We ran HSE06 on the (010) orthorhombic AlCa2Si surface [Amm2, orthorhombic] (slab thickness = 19.9 Å) (remark: doubtful: it includes the strain energy of another functional's geometry) and found that its surface energy is 0.93 J/m².
When a (10-10) film of Zr2CoGa3 (about 9 Å thick (on the ordered crystal's own axes)) is calculated with HSE06, the theoretical band gap is 0.00 eV.
When a 2D sheet of scandium thiophosphate is calculated with HSEsol, the EA is 4.23 eV.
We ran HSE06 on the (100) surface of La3Pd [Pnma] (10.8 Å film) and found that its work function is 2.90 eV.
When the Ge_{P} defect in trigonal Ag2SrBaP2 [P-3m1, trigonal] (1 out of 8) is calculated with r²SCAN, the substitutional energy is 1.36 eV.
We ran r²SCAN on the (010) orthorhombic Ti2CaN3 surface [Immm, orthorhombic] (slab thickness = 8.3 Å) and found that its average nearest-neighbor distance ⟨d_NN⟩ is 2.046 Å, its separation of the film's two opposite outermost atomic planes is 6.348 Å and its minimum distance between any two atoms is 1.892 Å.
When the (100) surface of Sr5O4 [I4/m] (8.2 Å film) is calculated with HSE06 (remark: doubtful: the gap is so narrow that the bands may be crossed or inverted), the theoretical minimum vertical band gap is 0.785 eV.
We ran HSE12s on Nb3Te [Pm-3n] and found that its D(E) averaged from about 0.4 eV below to about 0.4 eV above E_F is 0.419 states/eV per atom.
When Y2Zn3 [Cmcm] is calculated with PBEsol, the D(E) averaged from about 0.4 eV below to about 0.4 eV above E_F is 0.900 states/eV per atom.
We ran HSE06 on the Co_{Ni} defect (11-fold site) in orthorhombic NiV [Pnma, orthorhombic] (1 out of 16) and found that its substitutional energy is 0.41 eV.
When rhombohedral AlZn2Ba [R3m, rhombohedral] is calculated with MACE-MPA-0 (machine-learned potential), the volume is 25.9 Å^3/atom.
When the (010) monoclinic HgPb5Te6 surface [C2/m, monoclinic] (slab thickness = 13.5 Å) is calculated with HSE06, the theoretical band gap is 1.34 eV.
We ran HSE06 on the (010) monoclinic GaZnCuSe3 surface [Cm, monoclinic] (slab thickness = 5.9 Å) and found that its average nearest-neighbor distance ⟨d_NN⟩ is 2.373 Å, its separation of the film's two opposite outermost atomic planes is 4.434 Å and its minimum distance between any two atoms is 2.322 Å.
When the (001) monoclinic Ni2Pt2CoMn surface [P2/m, monoclinic] (slab thickness = 19.0 Å) is calculated with BEEF-vdW, the work function is 5.14 eV.
When the Au_{Ag} defect (next to 2 Ag, 6 Al, 2 Mo and 2 Nb) in orthorhombic Al4Ag2MoNb [Pmm2, orthorhombic] (1 out of 8) is calculated with optPBE-vdW, the D(E) averaged from about 0.4 eV below to about 0.4 eV above E_F is 0.661 states/eV per atom.
When monoclinic lithium titanium pyrophosphate [P2_1, monoclinic] is calculated with MS-PBEl, the maximum spin magnetic moment on a single atom is 0.915 μB.
When a neutral S vacancy (next to 1 Mo and 2 W) in WMo3S2Se6 [Pm] (24-atom cell) is calculated with r²SCAN, the theoretical largest eigenvalue gap in the neighborhood of the Fermi level is 0.427 eV and the theoretical occupied-unoccupied gap is 0.427 eV.
When a 2D sheet of monoclinic Sn2NbS4Se2 [C2/m, monoclinic] (thickness of 3 layers) is calculated with HISS, the D(E) averaged from about 0.2 eV below to about 0.2 eV above E_F is 0.140 states/eV per atom.
We ran r2SCAN+D3(BJ)-ATM on the (11-20) surface of Cd2Zn3Se5 [R3m] (4.1 Å film) and found that its ionization energy is 6.04 eV.
We ran PET-OMat-S (machine-learned potential) on the Er_{Y} defect in hexagonal NiY2As2 [P6_3/mmc, hexagonal] (1 out of 12) and found that its substitutional energy is 0.10 eV.
We ran r2SCAN+D3(BJ) on In5Ga3Se6S2 [P3m1] and found that its lattice parameter a is 3.878 Å and its cell length c is 33.04 Å.
We ran r²SCAN on a neutral P-on-Pd antisite (site 1 of 3) in MgPd3P [P-1] (30-atom cell) and found that its D(E) averaged from about 0.4 eV below to about 0.4 eV above E_F is 0.373 states/eV per atom.
We ran r²SCAN on the V_{In}^{0} defect (site 2 of 2) in orthorhombic indium sulfide [Fddd, orthorhombic] (sulfur-rich, 40 atoms/cell) and found that its formation energy E_f is 3.56 eV.
When triclinic Mo4WTaP6 [P1, triclinic] is calculated with OFR2, the D(E) averaged from about 0.4 eV below to about 0.4 eV above E_F is 0.449 states/eV per atom.